formula; case; theory; remark; adsorption energy, defined as E(adsorbate/surface) − E(surface) − E(free adsorbate) [eV]
ZnEt2 adsorbed on hydroxylated bixbyite In2O3(111), with 3.4 bridging OH per nm²; coverage 0.56 per nm², intact; r²SCAN+rVV10; "not checked against measurements; at best metastable, as a reacted form is lower in r2SCAN+rVV10; a bond of the surface opens"; -1.21
BuOH adsorbed on Si0.5Ge0.5(100)-(2×1), with one H on each dimer atom; coverage 0.82 × 10¹⁴ cm⁻², molecular state; RPBE-D3//r²SCAN+rVV10; "not checked against measurements; one random arrangement of the alloy"; -0.38
tBuNH2 adsorbed on amorphous Al2O3 with 7.2 OH per nm²; coverage 0.90 per nm², intact; ωB97M-V//r²SCAN+rVV10; "not checked against measurements; one small patch, and a learned potential made the glass; the surface is metastable, as it has a lower form"; -1.52
Ta(NMe2)5 adsorbed on Si(111), with one H on each top Si atom; coverage 0.87 × 10¹⁴ cm⁻², molecular state; HSE06-D3//r²SCAN+rVV10; not checked against measurements; -0.77